MgGePAs [R3m, rhombohedral] by PBEsol => elastic constant C33 96.18 GPa, elastic constant C44 16.35 GPa, Poisson's ratio (Hill average) 0.334, longitudinal speed of sound in a polycrystal 4.807 km/s, transverse speed of sound in a polycrystal 2.398 km/s, elastic Debye temperature 278.5 K
LiZn2GaS4 [I-42m] by MACE-MPA-0 (machine-learned potential) => elastic constant C44 41.54 GPa, Poisson's ratio (Hill average) 0.297, longitudinal speed of sound in a polycrystal 5.303 km/s, transverse speed of sound in a polycrystal 2.852 km/s, elastic Debye temperature 347.4 K
GeSi7 [P-4m2, tetragonal], uniaxial [001] strain of -1.5% by WC => energy relative to the unstrained cell 1.667 meV/atom, uniaxial stress, positive in tension -1.715 GPa
Ba4N2HCl [R-3m, rhombohedral] by PBEsol => bulk modulus 40 GPa
Zr2Zn2GaAl [P-6m2, hexagonal] by optPBE-vdW => formation energy -0.45 eV/atom
Ba2Sb2O7 [Imma] by r²SCAN => lattice constant a 7.689 Å, lattice constant b 10.62 Å, lattice constant c 7.989 Å, density 6.417 g/cm³, mean distance to the nearest neighbour 2.082 Å, mean distance from Sb to its 6 nearest neighbours 2.018 Å
InAlCl6 [C2, monoclinic], under biaxial strain of +1% in the (001) plane by HSE06+D3 => lowest optical phonon at the zone centre (negative if imaginary) 83.82 cm⁻¹
Sn2SeS3 [R-3m, rhombohedral] by mBEEF => energy of mixing from SnS2 and SnSe2 in the Fd-3m structure 2.181 meV/atom